## La2Pt2Ge3 (P21/m), Ga replacing Ge (3-fold site), 1/12 substitution
DFT (PBEsol) results
substitution energy: 0.21 eV

## Ta2VO6 (C2/m), (010) surface, 3.7 Å film
r2SCAN+rVV10 results
largest spin moment on one atom: 2.207 μB